Computed values

Mn2Tl3LiCl8 in P-3m1 was studied in r²SCAN+U+rVV10, where its formation energy equals -1.4 eV atom⁻¹.